Simulation summary

Calculations on V3P (P42/n, No. 86) with DFT (r2SCAN) yield a net magnetic moment μ of 0.00 Bohr magnetons per atom. Calculations on ZnFeCrO4 (Imma) with DFT (r2SCAN) (remark: the magnetic order is undecided) yield a net magnetic moment μ of 0.29 Bohr magnetons per atom. With r²SCAN+U, we obtain for FeCrTeO6 (P42nm, No. 102) a net magnetic moment μ of 0.22 Bohr magnetons per atom. Calculations on La2Sc2Si2O (I4/mmm) with DFT-PBEsol yield a net magnetic moment μ of 0.17 Bohr magnetons per atom.